* orthorhombic In3PAsSb in Imm2, (010) facet, slab thickness = 10.9 Å: PBEsol electron affinity (EA) 4.17 eV
* rhombohedral Sb2Te3 in R-3m, 2D sheet, thickness 1 layer: r²SCAN+D4 electron affinity (EA) 4.05 eV